LDA gives polar o-ZrO₂ co-doped on the cation sublattice with Ga (3.12%) and Nb (3.12%) (0 GPa, Zr₃₀GaNbO₆₄ quasirandom supercell, single configuration, single domain, 1-axis on the long axis, 3-axis on the polarization vector as defined from cubic fluorite) (remark: not checked against measurements) a piezoelectric stress constant e33 of -1.88 C m⁻², a piezoelectric stress constant e31 of -1.56 C m⁻², a piezoelectric stress constant e32 of -1.89 C m⁻², a piezoelectric stress constant e15 of -0.23 C m⁻² and a piezoelectric stress constant e24 of 0.84 C m⁻².

scalar-relativistic ωB97M-V predicts that a two-atom system of uncharged Mo and Hf in free space (state: lowest found, energy reference: free atoms) (remark: not checked against measurements) has an E_int at R = 0.8 Å of 592.8 eV, an E_int at R = 0.9 Å of 350.6 eV and an E_int at R = 1 Å of 209.0 eV.

HSE06 on r2SCAN+rVV10 geometries gives Ge-doped tetragonal Hf₀.₅Zr₀.₅O₂ (P42/nmc) with 6.25% of the cation sites substituted (polar-phase (111) in-plane lattice, ε_∥ = 0%, this phase in its lowest-energy epitaxial orientation, single quasirandom Hf₁₅Zr₁₅Ge₂O₆₄ supercell) (remark: not checked against measurements) a highest occupied level relative to that of the polar Pca2_1 film, aligned at the anions of -0.10 eV and a conduction band edge relative to that of the polar Pca21 film, with levels aligned at the anions of 0.31 eV.

RPBE gives interstitial O at the metastable form of the coincidence interface of Si-terminated NiSi2(111) with O-terminated α-quartz SiO2(0001) (1 solute per 0.88 nm², 7:4 surface unit cell match, twist angle 19.1°, SiO₂ strain 2.4% and 2.4%) (remark: not checked against measurements; an idealized interface, with no sites tried inside the SiO2; the partner has distorted; the clean interface may be only metastable) an interstitial segregation energy from bulk NiSi₂ at the lowest-energy segregation site (negative if exothermic) of -3.08 eV.

RPBE//r2SCAN+rVV10 predicts that the reaction Mo(NtBu)2(NMe2)2 → Mo(NtBu)2(NMe2)* + NMe2* (Mo(NtBu)2(NMe2)2 = bis(tert-butylimido)bis(dimethylamido)molybdenum) on pristine Cu(111) (supercell area of 1.48 nm²) (remark: not checked against measurements) has an adsorbed-product state energy with respect to the isolated reactants (with annealing of the surface) of 1.54 eV.

a collision-limit estimate on ωB97M-V//PBE0-D3(BJ) gives the gas-phase reaction Ti(MeCp)I3 → Ti(MeCp)I2 + I (remark: not checked against measurements; unsure, as CCSD(T) disagrees) a log10(k∞,max/s⁻¹) at 200 °C of -2.0, a log10(k∞,max/s⁻¹) at 300 °C of 1.4 and a log10(k∞,max/s⁻¹) at 400 °C of 3.8.

r2SCAN with HSE06 band edges predicts that interstitial Si (Siᵢ) in tetragonal GeO₂ (remark: a lower state may be missing; an unsure finite-size correction; such peaks were too low in GaN) has an emission maximum assuming radiative hole capture by a center of charge +2 of 0.88 eV.

rev-vdW-DF2//r2SCAN+rVV10 predicts that the reaction [C5H13O2Si]* + Ru(tmm)(CO)3 → [C5H13O2Si]Ru(tmm)(CO)2* + CO (Ru(tmm)(CO)3 = tricarbonyl(trimethylenemethane)ruthenium) at a full inhibitor layer of trimethoxy(propyl)silane (bound by Si(nPr)(OMe)3 + H* → SiC5H13O2* + CH4O; 2.8 per nm²) on amorphous SiO₂ with 4.1×10¹⁴ OH/cm² (supercell area of 1.45 nm²) (remark: not checked against measurements; one patch of a glass that a learned potential made; the slab has a lower form) has a reaction energy from the separated reactants to the adsorbed products of 1.24 eV.

r2SCAN+rVV10 gives an O-for-Te substitution (O_Te) in ZnTe (F4̄3m, #216) an unpaired electron number in the q = 0 state of 0.0, an unpaired electron number in the q = -1 state of 1, an unpaired electron number in the q = -2 state of 0.0 and an O site-projected magnetic moment inside the PAW augmentation sphere, defect charge -1 of 0.04 Bohr magnetons.

CCSD(T)//ωB97X-D3(BJ) gives gaseous GeMe(NH2) (name: amido(methyl)germanium) (remark: not checked against measurements; more diffuse functions might bind the anion more; the ion is at best metastable) an adiabatic electron affinity E_ea of -0.03 eV and a vertical electron detachment energy of the anion of 0.24 eV.

optB88-vdW//PBE0-D3(BJ) gives the gas-phase reaction MoH2Cp2 → MoCp2 + H2 (remark: not checked against measurements) a reaction enthalpy at 298 K of 127.6 kJ/mol.

HSE06 gives an O vacancy with added N near the interface of amorphous Al2O3 on amorphous InGa3Zn2O8 (1.2 Å into the amorphous Al2O3 from interface 1) (remark: one site in one model; this method missed its lab check) a one third of the trace of the 14N hyperfine tensor A, atom with the most spin, charge state +2 of 31.8 MHz.

harmonic transition-state theory on optB88-vdW//rev-vdW-DF2 gives the cyclo[CH₂CH₂CH₂CH₂CH](a) → cyclo[CH₂CH₂CH₂CHCH](a) + H(a) step on a NiSi₂(111) slab with Si termination (remark: the same calculation in rev-vdW-DF2 missed its lab check on barriers) a log10(k_1/s⁻¹), forward step, T = 200 °C of -1.3, a log10(k_1/s⁻¹), forward step, T = 300 °C of 1.2, a log10(k_1/s⁻¹), forward step, T = 400 °C of 3.0 and a log10 of the reverse rate constant in s⁻¹ at 300 °C, per site at unit coverages of 4.2.

r2SCAN+rVV10 gives a surface In atom (bonded to 5 O; 1.5 Å below the adsorbate-free surface's top heavy atom) beside the adsorbed product of the step OH* + aniline → NHPh* + H2O on hydroxylated cubic bixbyite In₂O₃(111) (3.4 bridging OH/nm²) (adsorbed at a surface density of 0.56 × 10¹⁴ per cm²) (remark: the product may have lower forms) a distance from In to its nearest bonded O neighbour of 2.10 angstrom and a longest In-O bond distance of 2.26 angstrom.

optB88-vdW//rev-vdW-DF2 gives AlHCl2 adsorbed on Ru(0001) (remark: the same calculation in rev-vdW-DF2 missed its lab check) an adsorption energy E_ads (negative = bound) of -2.85 eV and a formation energy relative to Al(s), HCl(g) and H₂(g) of -4.76 eV.

HSE06 predicts that a Ga vacancy with added 2 H near the interface of amorphous SiO2 on amorphous InGaZnO4 (model 2) (z = 2.4 Å into amorphous InGaZnO₄, with z = 0 at interface 1) (remark: one site in one model; includes a wider rearrangement of the stack; the defect moves or rebonds away from this site; not checked against measurements) has an energy change on passivation, atoms exchanged with H₂ molecules, Fermi level at midgap of amorphous InGaZnO₄ (negative if exothermic) of -3.49 eV.

rev-vdW-DF2 gives CH₂NC adsorbed on the Si-terminated Mo₅Si₃(110) surface a total net Bader charge summed over the adsorbate atoms of -0.46 e, an adsorbate-induced work function change, one adsorbate per 1.01 nm² of -0.65 eV and a largest harmonic frequency of the adsorbed species of 3089 cm-1.

PBEsol on HSE06 geometries predicts that a B-for-Si substitution neighboring interstitial O (B_Si–Oᵢ) in 4H-SiC (4H polytype, charge 0, spin 1/2, on the hexagonal site of Si, about C1 symmetry, nucleus: Si with 4 C at 1.82 to 1.89 Å, 1.82 Å from the atom with the most spin, mean of 2 alike) has a ∫(ρ↑ − ρ↓) dV over the atom's Voronoi cell of 0.018 electrons.

harmonic transition-state theory on optB88-vdW//rev-vdW-DF2 predicts that the reaction HCl* → Cl* + H* on Al/Rh-terminated RhAl(110) (remark: the same calculation in rev-vdW-DF2 missed its lab check on barriers) has a log10(k_1/s⁻¹), forward step, T = 200 °C of 11.5, a log10(k_1/s⁻¹), forward step, T = 300 °C of 11.6, a log10(k_1/s⁻¹), forward step, T = 400 °C of 11.7, a log10 of the reverse rate constant in s⁻¹ at 300 °C, per site at unit coverages of 0.4 and a log10 of the fraction of gas-phase collisions with the surface that lead to reaction at 300 °C of -0.2.

optB88-vdW//rev-vdW-DF2 predicts that the reaction PO* → O* + P* on Si-terminated NbSi2(10-12) (remark: the same calculation in rev-vdW-DF2 missed its lab check) has an activation energy (E_a) relative to the adsorbed reactant state of 0.12 eV.

r2SCAN+rVV10//rev-vdW-DF2 gives the decomposition of surface-bound RhCl(CO)₂ to surface-bound Rh(CO)₂ and Cl on Rh(111) with 6.0 coadsorbed NH per nm² (A = 1.01 nm²) (remark: the same calculation in rev-vdW-DF2 missed its lab check on clean surfaces' barriers; the layer rearranges into a higher form than its reference, and a lower one may exist; the barrier may be too high, as the path starts above the reactants' lowest state; the saddle has no imaginary mode on a rigid slab; the slab's lower magnetic state isn't used) an activation energy (E_a) relative to the adsorbed reactant state of 0.74 eV.

r2SCAN + spin-orbit coupling + Boltzmann transport with a constant mean free path predicts that alpha-ZrSi (r2SCAN-relaxed structure, b < c < a) (remark: the same calculation in r2SCAN missed its lab check) has an apparent carrier concentration from the magnitude of the mean Hall coefficient at 295 K of 0.651 ×10²² cm⁻³ and a Hall mobility per nanometre of carrier mean free path (T = 295 K) of 3.00 cm² V⁻¹ s⁻¹.

HSE06 on r2SCAN geometries gives an O atom (bonded to 4 Zn at 1.94 to 2.06 Å) in amorphous Ga-Zn oxide (Ga:Zn = 1:2) (defect-free, quenched sample 2) (remark: such values missed their lab check; a learned potential made the glass) an oxygen-17 quadrupolar coupling C_Q of -2.37 MHz.

r2SCAN predicts that Ir (Fm-3m) (under a constant hydrostatic pressure of 4 GPa, in tension along [100], other stresses relaxed, stress and strain counted from the hydrostatic state) (remark: past the first instability in r2SCAN) has a lateral strain normal to both the tensile axis and [010] at 27.5% elongation of -5.6 %, a lateral strain normal to both the tensile axis and [010] at 30% elongation of -5.9 % and a lateral strain normal to both the tensile axis and [010] at 32.5% elongation of -6.3 %.